DFT results

Pb3C2Ge [P3m1], (11-20) surface, 4.0 Å film by PBE+D3 (remark: doubtful: it includes the strain energy of another functional's geometry) -> specific surface energy 0.68 J/m2
In2NAs [P3m1], (11-20) surface, 7.7 Å film by PET-MAD-S 1.6 (machine-learned potential) -> specific surface energy 0.31 J/m2
ordered Hf0.5Zr0.5O2 [P21/m], (010) face, t_film = 3.6 Å by CHGNet 0.3.0+D3(BJ) (machine-learned potential) -> specific surface energy 1.04 J/m2
ZnHgSeTe [R3m], (11-20) face, t_film = 8.6 Å by r2SCAN -> specific surface energy 0.10 J/m2
NiPt [R-3m], (10-10) surface, 4.6 Å film by PBEsol -> specific surface energy 2.28 J/m2
bunsenite (nickelous oxide), (001) face, t_film = 6.3 Å by vdW-DF-cx (remark: not the ground state; doubtful: it includes the strain energy of another functional's geometry) -> specific surface energy 1.14 J/m2
Pt2Si3 [P63/mmc], (0001) face, t_film = 6.1 Å by r2SCAN -> specific surface energy 1.28 J/m2
rhombohedral elemental bismuth, (11-20) face, t_film = 6.9 Å by PBE -> specific surface energy 0.38 J/m2; vs experimental value: Bi (phase not stated): mean surface energy 0.55 J/m² (523 K)
WSn2 [P6222], (0001) surface, 7.5 Å film by PBE -> specific surface energy 0.94 J/m2
Ga3AsSb2 [P3m1], (11-20) surface, 4.2 Å film by PBEsol -> specific surface energy 0.46 J/m2
wurtzite zinc monosulfide [P63mc], (10-10) face, t_film = 6.7 Å by PET-OMat-S (machine-learned potential) -> specific surface energy 0.36 J/m2
GaAlNAs [P3m1], (11-20) face, t_film = 10.6 Å by PET-OMat-S (machine-learned potential) -> specific surface energy -0.23 J/m2
ZrNbZn2 [Amm2], (010) surface, 7.9 Å film by PBE -> specific surface energy 1.60 J/m2
delafossite AgAlO2 [R-3m], (11-20) surface, 8.6 Å film by PBEsol -> specific surface energy 1.35 J/m2
InAl2As3 [I-4m2], (100) face, t_film = 8.2 Å by revPBE (remark: doubtful: it includes the strain energy of another functional's geometry) -> specific surface energy 0.54 J/m2
Mg2ZnO3 [Immm], (010) surface, 4.3 Å film by rigid-ion Morse (force field) -> specific surface energy 1.06 J/m2
InAlAsP [P3m1], (11-20) face, t_film = 6.2 Å by PBE -> specific surface energy 0.60 J/m2
InGaN2 [R-3m], (11-20) surface, 9.4 Å film by optB88-vdW (remark: doubtful: it includes the strain energy of another functional's geometry) -> specific surface energy 1.40 J/m2
WSiC2 [R3m], (11-20) face, t_film = 9.3 Å by PET-OMAD-S (machine-learned potential) -> specific surface energy 2.25 J/m2
InGa2As2Sb [P3m1], (11-20) surface, 6.3 Å film by PBEsol -> specific surface energy 0.59 J/m2
CuS2 [Pa-3], (001) surface, 5.7 Å film by PET-OMAD-S (machine-learned potential) -> specific surface energy 0.23 J/m2
CdHgSSe [P3m1], (11-20) face, t_film = 4.2 Å by PET-MAD-S 1.6 (machine-learned potential) -> specific surface energy 0.25 J/m2
Ni [Fm-3m], (111) surface, 18.0 Å film by PBEsol -> specific surface energy 2.31 J/m2; vs experimental value: Ni (Fm-3m): mean surface energy 1.86 J/m² (in ultra high vacuum or helium)
Mg2Zn2S3Se [P3m1], (11-20) face, t_film = 9.9 Å by optB88-vdW (remark: doubtful: it includes the strain energy of another functional's geometry) -> specific surface energy 0.67 J/m2
ordered Sn0.5Si0.5O2 [C2221], (110) face, t_film = 5.1 Å by PBEsol -> specific surface energy 0.38 J/m2
ScAuGa [P63mc], (11-20) face, t_film = 4.4 Å by r2SCAN (remark: doubtful: it includes the strain energy of another functional's geometry) -> specific surface energy 1.42 J/m2
In2Ga3PAs4 [I-4m2], (100) face, t_film = 8.2 Å by PET-OMat-S (machine-learned potential) -> specific surface energy 0.52 J/m2
FeCoAs2 [Pmn21], (100) surface, 8.5 Å film by PBE (remark: doubtful: it includes the strain energy of another functional's geometry) -> specific surface energy 1.96 J/m2
Co2NiSi6 [P-3m1], (11-20) face, t_film = 7.6 Å by PBE -> specific surface energy 1.58 J/m2
alpha-cristobalite SiO2 [P41212], (001) surface, 7.0 Å film by r2SCAN (remark: doubtful: it includes the strain energy of another functional's geometry) -> specific surface energy 2.18 J/m2; vs experimental value: SiO2 (phase not stated): mean surface energy 0.2577 J/m² (powder, filler surface in air, sum of dispersion and polar components, gravimetric wetting measurement)
ordered HgSe0.8Te0.2 [I-4m2], (100) face, t_film = 4.4 Å by LDA (remark: doubtful: it includes the strain energy of another functional's geometry) -> specific surface energy 0.25 J/m2
NiSi2 [Fm-3m], (111) surface, 12.4 Å film by PBEsol -> specific surface energy 1.21 J/m2